Calculated properties

At the GGA-PBE level, NaKH2S2 (space group Pm) shows a harmonic average of the effective mass of holes over crystal directions of 1.044 m_0, a VRH shear modulus G of 5.44 GPa, a VRH-averaged elastic modulus E of 13.73 GPa, a νH of 0.261 and an isotropic aggregate VP of 3.209 km s⁻¹.
According to r²SCAN, GeSnO4 (space group P-6m2) has a calculated density of 2.891 g/cm3, a mean distance to the closest neighbouring atom of 1.766 Å, an a-axis lattice constant of 5.921 Å, a c-axis length of 9.661 Å and a mean distance d_avg of the 4 nearest atoms from the Sn site of 1.906 Å.
At the DFT-LDA level, SnGeO2 (space group Pmc21) shows a calculated energy gap of 0.67 eV.
At the PET-OMat-S (machine-learned potential) level, Pd8GeSi3 (space group Pm) shows a VRH shear modulus G of 38.05 GPa and a VRH-averaged elastic modulus E of 105.8 GPa.
At the GFN1-xTB (tight binding) level, Ga5P2As3 (space group R3m) (biaxially strained by -4.5% in the (0001) plane) shows an E(ε) − E(0) of 43.84 meV per atom and an average in-plane stress (σxx + σyy)/2 (tensile > 0) of -7.241 GPa.
According to GGA-PBEsol, Zn2SSe (space group P-4m2) has a ΔHf of -0.73 eV atom⁻¹.
According to PBE+D3(BJ), SnSSe (space group P3m1) has a calculated density of 5.317 g/cm3, a mean distance to the closest neighbouring atom of 2.646 Å, an a-axis lattice constant of 3.749 Å, a c-axis length of 23.58 Å and a mean distance d_avg of the 6 nearest atoms from the Sn site of 2.654 Å.
According to PET-MAD-S 1.6 (machine-learned potential), Ga2CuAgSe4 (space group I-4) (biaxially strained by +2% in the (001) plane) has an E(ε) − E(0) of 3.461 meV per atom and an average in-plane stress (σxx + σyy)/2 (tensile > 0) of 1.181 GPa.
At the SevenNet-0 (machine-learned potential) level, Sb2Ga2PAs3 (space group R3m) shows a ΔHf of -0.08 eV atom⁻¹.
According to GGA-PBEsol, Zn6S5Se (space group P3m1) (biaxially strained by -1% in the (0001) plane) has an electron effective mass m* of 0.16 m_0.
At the GGA-PBEsol level, MoTiSi4 (space group Amm2) (biaxially strained by -1.2% in the (100) plane) shows a DOS within ~0.2 eV of EF of 0.648 states/eV per atom, an E(ε) − E(0) of 1.261 meV per atom and an average in-plane stress (σxx + σyy)/2 (tensile > 0) of -0.685 GPa.
At the optB88-vdW level, Sn2HfS3Se3 (space group Cm) shows an electron effective mass m* of 0.75 m_0.
At the r²SCAN level, VBaO2S (space group Pmm2) (uniaxially strained by +2.25% along [010]) shows a total magnetic moment per atom of 0.20 μB per atom.
According to PET-OMAD-S (machine-learned potential), Ta2SiGe (space group Pmmm) has a ΔHf of -0.20 eV atom⁻¹.
According to DFT-LDA, α-GeSe (space group Pnma) (uniaxially strained by +0.75% along [001]) has a harmonic average of the effective mass of holes over crystal directions of 1.167 m_0.
At the LAK level, Pd2CoMn (space group Pmmm) shows a total magnetic moment per atom of 1.67 μB per atom.